- CuHg2GaSe2S2 in P1: HSE06 hybrid DFT (remark: doubtful: it includes the strain energy of another functional's geometry) energy of mixing from CuHg2GaSe4 and CuHg2GaS4 in the I-4 structure 3.063 meV/atom